Simulation summary

crystal, space group, functional, B0 [GPa]
cubic LiIr2Al, "Fm-3m, no. 225", DFT (r2SCAN), 205
tetragonal Sc2Ni2Sb, "P4/mbm, no. 127", DFT (r2SCAN), 111
rhombohedral ScInF6, "R-3, no. 148", DFT (r2SCAN), 13
cubic Tm4Ag7In5, "P-43m, no. 215", DFT (PBE), 76
L12 TiPt3, -, DFT (PBE), 236
rhombohedral Pa4VS5, "R-3m, no. 166", DFT (r2SCAN), 114
VFeBC, Cmcm, DFT (r2SCAN), 285
EuNi4B, P6/mmm, DFT (r2SCAN), 151